At the optB88-vdW//r2SCAN+rVV10 level, an inhibitor layer of aniline (bound by aniline → C6H6N* + ½ H2) on clean (111) surface of copper (1.48 nm² cell) (remark: r2SCAN+rVV10 missed its lab check on layers' densities and losses) shows a stepwise reaction energy per added molecule for a coverage increase from 4 to 4.7 molecules/nm² of 0.04 eV.